DFT results

Task: estimate the DFT (r2SCAN) result for La2Pt2GeAs in P-6m2, no. 187.
Answer: density of states at the Fermi level with spin-orbit coupling 0.49 per eV per atom